First-principles data

At the r²SCAN+U, scaled to measurement level, ZnAlON [Pca21] shows a r²SCAN+U emission energy Eem of Mn²⁺ of 2.35 eV.

At the r²SCAN level, Ca2HfO4 [Pbca, #61] shows an enthalpy of formation of -3.49 eV per atom.

According to r²SCAN, CdPtRh2O6 [Cmmm, #65] has a bulk elastic modulus of 213 GPa.

According to r²SCAN+rVV10, Ag2HgGeSeS3 [Cm] has a bulk elastic modulus of 49 GPa.

According to r²SCAN+rVV10, La5SnSe4 [I4/m, #87] has a bulk elastic modulus of 68 GPa.

At the r²SCAN level, Mg2TiO4 [Ima2] shows a calculated density of 3.55 g/cm3 and a cohesive energy Ec of 5.92 eV per atom. In experiments on Mg2TiO4 (Fd-3m), the density is 3.52 g/cm³ (293 K).

According to r²SCAN, cubic spinel CdCr2O4 has an elastic shear modulus of 56 GPa and a Young modulus of 152 GPa.

According to r²SCAN, La3PI3 (110) [I4132, #214] (remark: on the LaI side of (110), next to La) has a r2SCAN dissociative adsorption energy of H2 (adjacent fragments) of -2.36 eV.

According to r²SCAN+rVV10, AgIn2SbTe2 [Cm, #8] has a V/N of 34.1 Å^3/atom.

According to r²SCAN, Dy2PbN [P63/mmc, #194] has an enthalpy of formation of -1.29 eV per atom.

At the RPBE level, Cu2ZnSiTeS3 (010) [Cm, #8] (remark: on (010), next to Cu, S and Zn) shows a DFT-RPBE energy of side-by-side H2 dissociation products of 0.33 eV.

According to r²SCAN, carlfriesite (CaTe3O8) has an optical dielectric constant calculated with r2SCAN of 4.49.